Crystal; Symmetry; Case; Method; Result
Rh2MnSc; P4/mmm; -; DFT (r2SCAN); "mean density of states in a window of roughly ±0.4 eV centred on EF 0.446 states/eV per atom; spin polarisation of the electronic states near the Fermi level 28.97 %; largest on-site spin moment 4.039 μB"
Zn4AgInLa6; I4/mmm; uniaxial strain ε = +2.4% along [001]; hybrid DFT (HSE06); mean density of states in a window of roughly ±0.4 eV centred on EF 0.809 states/eV per atom
Al8Zr3Y; P3m1; -; r2SCAN+D3(BJ); mean density of states in a window of roughly ±0.4 eV centred on EF 0.385 states/eV per atom
NbCo2Si2; Fmmm; -; DFT (r2SCAN); "mean density of states in a window of roughly ±0.4 eV centred on EF 0.496 states/eV per atom; maximum phonon frequency at Γ (simulation cell) 559.3 1/cm"
A15 PdTi3; -; -; DFT-PBEsol; "mean density of states in a window of roughly ±0.4 eV centred on EF 1.304 states/eV per atom; maximum phonon frequency at Γ (simulation cell) 293.2 1/cm"
Sn3ZrTe7Se; Pm; -; rev-vdW-DF2; mean density of states in a window of roughly ±0.4 eV centred on EF 0.665 states/eV per atom
In2Mg6Sr; P4/mmm; -; DFT-PBEsol; "mean density of states in a window of roughly ±0.4 eV centred on EF 0.421 states/eV per atom; maximum phonon frequency at Γ (simulation cell) 242.1 1/cm"
Mo3As2P; R32; -; DFT (LDA); "mean density of states in a window of roughly ±0.4 eV centred on EF 0.445 states/eV per atom; mixing enthalpy with respect to P-6m2 MoP and P-6m2 MoAs 16.23 meV/atom"